Computed values

| Crystal | Space group | expt. | Theory | Result |
|---|---|---|---|---|
| 4H-CdI₂ | - | CdI2 (hexagonal): formation enthalpy -203.3 kJ/mol (298 K) | SevenNet-l3i5+D3(BJ) (machine-learned potential) | formation energy -0.9 eV/atom |
| TiRuSnLaO₆ | F4̄3m, no. 216 | - | DFT-PBE | density ρ 6.748 g cm⁻³; mean nearest-neighbour (NN) spacing 2.126 Å; length of lattice vector a 7.909 Å; average Ru-site bond length (6 nearest neighbors) 2.002 Å |